{"compound": "adsorbate-free Rh(111) surface", "system": "ordered monolayer of the amine C8H19N (R-NH2 → RNH2*, R = octyl), coverage 4.6 molecules nm⁻², 2 per surface cell", "method": "rev-vdW-DF2", "remark": "this kind of calculation missed its lab check; such tilts were far too large", "average tilt of the tails away from the perpendicular to the surface [degrees]": 37.5}